A neutral cobalt-site vacancy (VCo) in tetragonal Ca2CoNi3P4 (P-4m2, tetragonal) (40-atom simulation cell) was studied in r²SCAN, where its mean density of states in a window of roughly ±0.4 eV centred on EF equals 0.455 states/eV per atom, its spin polarisation near the Fermi level equals -3.09 %, its cell spin magnetic moment equals 4.731 μB and its largest local magnetic moment (spin contribution) equals 1.282 μB. A neutral O interstitial in Ag3MnP2O8 (P-1) (42-atom cell) was studied in N12, where its calculated energy gap between occupied and unoccupied states equals 0.254 eV. The (001) facet of tetragonal NiPt (I41/amd, tetragonal) (7.6 Å thick film) was studied in PBEsol+DMFT, where its long-time d-shell moment in the paramagnet (maximum over sites) equals 0.451 μB, its largest unscreened (instantaneous) d-shell local moment equals 1.068 μB and its effective mass enhancement equals 1.780. The (001) facet of monoclinic FePdSb4 (P21/c, monoclinic) (12.8 Å thick film) was studied in HSE06, where its calculated VBM–CBM gap equals 0.00 eV.